First-principles data

| formula | symmetry | case | method | result |
|---|---|---|---|---|
| RuCoAl | Cmcm | -0.8% biaxial strain in the (001) plane | PET-OMat-S (machine-learned potential) | minimum optical phonon frequency ω_min at the Γ point (imaginary modes negative) 24.23 cm-1 |
| rhombohedral Sn₅STe₄ | R3̄m | - | GGA-PBEsol | formation enthalpy -0.32 eV/atom |